Compound; Space group; Case; Method; Remark; Highest-frequency Γ mode without LO–TO splitting [cm-1]
Ba2Zn2AsSbF2; P4mm; -1.5% uniaxial strain along [100], other dimensions held; GGA-PBEsol; without LO-TO splitting; 259
monoclinic Ti₃VC₂Si₂; Pm; -; GGA-PBEsol; without LO-TO splitting; 692
rhombohedral CsZnSb; R3m; -; GGA-PBEsol; without LO-TO splitting; 199
Fe5W3; R32; -; PET-OMat-S (machine-learned potential); without LO-TO splitting; 312
cubic LaAlCl₆; Fm3̄m; -; PBEsol+SOC; without LO-TO splitting; 350
cubic RhNiCuSi; F4̄3m; -; GGA-PBEsol; without LO-TO splitting; 282
rhombohedral NiCrF₆; R3̄; -; SevenNet-0 (machine-learned potential); "not the ground state; without LO-TO splitting"; 487
monoclinic La₄Ga₃Si₅; Cm; -; PET-OMat-S (machine-learned potential); without LO-TO splitting; 379